Computed values

With PBE, we obtain for Li2Mn3TaO8 (C2/m) a ⟨dNN⟩ (Ta site, 6-fold coordination) of 2.011 Å.